Computed values

According to DFT (LDA), SnGa<sub>2</sub>In in P4/nmm (remark: doubtful) has a DOS within ~0.4 eV of E<sub>F</sub> of 0.504 states/eV per atom.